Simulation summary

tungsten solute at the Σ11[1-10](113) symmetrical tilt grain boundary in face-centered cubic rhodium, substituting on the most open Rh site, one solute atom per 0.84 nm² | DFT-r2SCAN (remark: this method missed its lab check) | segregation energy from a substitutional site in bulk Rh (negative if bound): 0.13 eV